Simulation summary

Formula	Symmetry	System	Method	Remark	²⁷Al quadrupolar coupling constant [MHz]	Voronoi atomic spin population ρ [electrons]
sapphire (aluminium oxide)	-	pair made of calcium on the aluminum site and calcium on the aluminum site, charge -1, spin 1/2, about C1 symmetry, nucleus: Al with 6 O at 1.82 to 1.97 Å, 1.92 Å from the atom with the most spin	DD-PBE0 on HSE06 geometries	-	3.77	-0.009
aluminum nitride	-	pair made of germanium on the aluminum site and a vacant aluminum site, charge 0, spin 1, about C1 symmetry, nucleus: Al with 4 N at 1.87 to 1.89 Å, 1.87 Å from the atom with the most spin, the lower in isotropic coupling's size of 2 such	r2SCAN on HSE06 geometries	-	-2.91	-0.001
HfZrO4	Pc	Al on Zr's site next to a vacancy of O, polar orthorhombic phase, Hf and Zr in alternate (001) planes, charge 0, spin 1/2, on the O site with 2 Hf and 2 Zr at a mean 2.19 Å, about C1 symmetry, nucleus: Al with 6 O at 1.90 to 2.14 Å, part of the defect, 3.8 Å from the atom with the most spin	r2SCAN on HSE06 geometries	-	-4.07	0.002
cassiterite (stannic oxide)	-	pair made of aluminum on the tin site and aluminum on the tin site, charge -1, spin 1/2, about Cs symmetry, nucleus: Al with 6 O at 1.87 to 2.16 Å, part of the defect, 2.16 Å from the atom with the most spin	r2SCAN on HSE06 geometries	-	-3.50	-0.008
cubic diamond (carbon)	-	pair made of aluminum at a substitutional site and nitrogen at a substitutional site, charge -1, spin 1/2, about Cs symmetry, nucleus: Al with 1 N at 1.71 Å and 3 C at 1.78 to 1.80 Å, part of the defect, 2.64 Å from the atom with the most spin	PBEsol on HSE06 geometries	-	8.87	0.004
C-type yttrium(III) oxide	-	pair made of aluminum on the yttrium site and a hydrogen interstitial, charge 0, spin 1/2, on the Y site with 6 O at a mean 2.28 Å, about C1 symmetry, nucleus: Al with 4 O at 1.85 to 1.89 Å, part of the defect, 4.0 Å from the atom with the most spin	DD-PBE0 on HSE06 geometries	this charge is never the stable one	-3.45	0.000